| compound | space group | case | functional | remark | result |
|---|---|---|---|---|---|
| Ga₄B₃Sb₇ | R3m, #160 | - | PET-OMat-S (machine-learned potential) | - | single-crystal elastic constant C44 30.54 GPa; VRH Poisson's ratio 0.257; Vickers hardness (empirical model) 5.091 GPa; longitudinal wave speed c_L in a polycrystal 4.296 km s⁻¹; S-wave velocity of the polycrystalline material 2.458 km s⁻¹; θ_D from the mean sound velocity 279.1 K |
| CdHgSe2 | P3m1 | - | HSE06 hybrid DFT | - | computed band gap 0.56 eV |
| ordered Sc₀.₈In₀.₂N | I4/mmm, #139 | +1.5% biaxial strain in the (001) plane, other dimensions held | DFT (PBE) | doubtful | strain energy 6.961 meV per atom |
| ordered AlTe₀.₅Se₀.₂₅S₀.₂₅ | P3m1, #156 | - | PET-MAD-S 1.6+D3(BJ) (machine-learned potential) | - | lowest ω_opt(Γ) (< 0 if imaginary) 23.15 cm^-1 |
| TiV₂NbO₈ | Pm, #6 | - | PET-OMat-S (machine-learned potential) | doubtful: it relaxed to a cell whose proportions differ from the given one's by over 8% | volume 17.9 Å3/atom |
| TaSnS₂Se₂ | - | ultrathin sheet, -0.8% biaxial strain in its plane | DFT-LDA | - | mean density of states in a window of roughly ±0.2 eV centred on E_F 0.403 states/eV per atom; strain energy 0.788 meV per atom; average in-plane stress (tensile positive) -0.534 N/m |
| ZrSSe | Imma, #74 | - | DFT (PBEsol) | doubtful: it includes the strain energy of another functional's geometry | E_f -1.54 eV atom⁻¹ |
| La₂PtAuAl₆ | Cm, #8 | at 2 GPa | DFT (PBEsol) | - | a 11.55 angstrom; lattice parameter b 4.308 angstrom; c lattice constant 8.627 angstrom; calculated density 6.934 g/cm3; mean nearest-neighbour distance 2.613 angstrom; minimum first-shell coordination distance d_min of Au 2.477 angstrom |
| HfIr₃Rh₃As₄ | Amm2, #38 | -2% biaxial strain in the (100) plane | r2SCAN meta-GGA | - | mean density of states in a window of roughly ±0.4 eV centred on E_F 0.470 states/eV per atom |
| YScLa2O6 | P-3m1 | - | DFT (PBEsol) | doubtful | harmonic average of the effective mass of holes over crystal directions 2.930 mₑ |
| copper aluminum dioxide | I-42d, #122 | - | SevenNet-0 (machine-learned potential) | - | lowest ω_opt(Γ) (< 0 if imaginary) -64.62 cm^-1 |
| K₂AuPCl₆ | Fm-3m, #225 | - | PET-OMat-S (machine-learned potential) | - | E_f -1.13 eV atom⁻¹ |